First-principles data

Al5PSb3As (Cm, no. 8) by SCAN (remark: doubtful: it includes the strain energy of another functional's geometry) => ΔE_f -0.36 eV atom⁻¹
Cd5Se3Te2 (Imm2) by PBEsol => ΔE_f -0.48 eV atom⁻¹
ScPdGa (P-6m2, no. 187) by HSE06 (remark: doubtful: it includes the strain energy of another functional's geometry) => ΔE_f -0.95 eV atom⁻¹
Hf2PtGe2 (C2/m, no. 12) by HSE06 (remark: doubtful: it includes the strain energy of another functional's geometry) => ΔE_f -0.88 eV atom⁻¹
HfSb2 (I4/mcm, no. 140) by LDA (remark: doubtful: it includes the strain energy of another functional's geometry) => ΔE_f -0.47 eV atom⁻¹
HfV3Bi2 (Cmcm, no. 63) by PBEsol => ΔE_f 0.03 eV atom⁻¹
Fe3S4 (P63/m) by SCAN+rVV10 (remark: doubtful: it includes the strain energy of another functional's geometry) => ΔE_f -0.40 eV atom⁻¹
Y4CoIrPd (P2/m) by LDA (remark: doubtful: it includes the strain energy of another functional's geometry) => ΔE_f -0.56 eV atom⁻¹